{"formula": "Pt3Au2", "sg": "C2/m", "xc": "SOGGA", "near-Fermi-level density of states (DOS, window half-width ≈ 0.4 eV) [states/eV per atom]": 0.963}
{"formula": "MnP-type tungsten phosphide", "xc": "optB88-vdW", "near-Fermi-level density of states (DOS, window half-width ≈ 0.4 eV) [states/eV per atom]": 0.467}
{"formula": "tetragonal W₂RhCo intermetallic", "sg": "I4/mmm, tetragonal", "case": "Co-site Ru, 1 in 8", "xc": "HSE06 hybrid DFT", "near-Fermi-level density of states (DOS, window half-width ≈ 0.4 eV) [states/eV per atom]": 0.405}
{"formula": "WMo3C4", "sg": "Pmn21", "case": "neutral C vacancy (next to 4 Mo and 2 W), 32-atom cell", "xc": "r2SCAN+SOC", "near-Fermi-level density of states (DOS, window half-width ≈ 0.4 eV) [states/eV per atom]": 0.258}
{"formula": "tetragonal calcium copper zinc germanide Ca₂Cu₄ZnGe₃", "sg": "P4̄m2, tetragonal", "case": "Zn-site Al, 1 in 4", "xc": "vdW-DF2", "near-Fermi-level density of states (DOS, window half-width ≈ 0.4 eV) [states/eV per atom]": 0.398}
{"formula": "orthorhombic Co₉PdB₄P₂", "sg": "Cmme, orthorhombic", "case": "middle pair", "xc": "r2SCAN+rVV10", "near-Fermi-level density of states (DOS, window half-width ≈ 0.4 eV) [states/eV per atom]": 0.586, "near-E_F spin polarization [%]": -38.13, "net μ_spin per cell [μB]": 20.24, "largest atomic spin magnetic moment [μB]": 1.200}
{"formula": "rhombohedral Ta₂NiAl₃ intermetallic", "sg": "R3̄m, rhombohedral", "case": "Al-site Si, 1 in 12", "xc": "r2SCAN+SOC", "near-Fermi-level density of states (DOS, window half-width ≈ 0.4 eV) [states/eV per atom]": 0.457}
{"formula": "tetragonal titanium niobium carbide Ti₄NbC₄", "sg": "I4/m, tetragonal", "xc": "HSE06 hybrid DFT", "near-Fermi-level density of states (DOS, window half-width ≈ 0.4 eV) [states/eV per atom]": 0.292}